r2SCAN+rVV10 predicts that the reaction OH* + PhPO3H2 → C6H6O3P* + H2O (PhPO3H2 = phenylphosphonic acid) on a-Al$_{2}$O$_{3}$ with a surface OH coverage of 7.2 per nm² (1.11 nm² cell) (remark: one patch of a glass that a learned potential made; the slab has a lower form) has an interatomic distance across the newly formed Al–O bond in the relaxed product of 1.80 Å.

r2SCAN+rVV10 predicts that the reaction O-H* + AlMe3 → O-AlMe2* + CH4 (first ligand exchange) on a-SiO$_{2}$ at a surface coverage of 4.1 OH/nm² (1.45 nm² cell) (remark: one patch of a glass that a learned potential made) has an Al–O interatomic distance for the new bond in the product structure of 1.84 Å.

r2SCAN+rVV10 gives the reaction O-H* + AlMe2(OiPr) → O-AlMe(OiPr)* + CH4 (first ligand exchange) on hexagonal La$_{2}$O$_{3}$(0001) hydroxylated to 10.0 OH/nm² (1.20 nm² cell) an interatomic distance of the newly created Al-O bond in the reaction product of 1.74 Å.

r2SCAN+rVV10 gives the reaction O-H* + AlMe2Cl → O-AlMeCl* + CH4 (first ligand exchange) on hydroxylated monoclinic ZrO2(-111), with 4.5 bridging OH per nm² (1.33 nm² cell) an interatomic distance of the newly created Al-O bond in the reaction product of 1.73 Å.

r2SCAN+rVV10 gives the reaction O-H* + AlMe3 → O-AlMe2* + CH4 (AlMe3 = trimethylaluminium) on a-HfO$_{2}$ with a surface OH coverage of 6.7 per nm² (1.19 nm² cell) (remark: one patch of a glass that a learned potential made) an interatomic distance across the newly formed Al–O bond in the relaxed product of 1.82 Å.